Q: What does HSE06 hybrid DFT give for Ga2CoMgSr [P4/mmm] (remark: doubtful)?
A: The highest spin magnetic moment among all atomic sites is 1.215 Bohr magnetons.

Task: estimate the HSE06 hybrid DFT result for TiZrSi [P4/nmm] (1 + 1 superlattice).
Answer: cell volume per atom 17.7 Å^3/atom

Task: estimate the rSCAN result for Ni4Mn2NbTa [P4/mmm] (1 + 1 superlattice).
Answer: electronic DOS in a window of about ±0.4 eV centered on the Fermi energy 0.652 states/eV per atom, spin polarisation of the electronic states near the Fermi level -48.74 % and highest spin magnetic moment among all atomic sites 2.999 Bohr magnetons

Experimentally, InSe (hexagonal) has a band gap of 1.32 eV (30 K).
Task: estimate the HSE12s result for rock-salt indium monoselenide [Fm-3m].
Answer: theoretical energy gap 0.00 eV